DFT results

When BaNi₈As₄ in I4/m, No. 87 is calculated with r²SCAN, the interband ε2 (3 eV) is 8.2 and the interband ε2 (5 eV) is 6.5.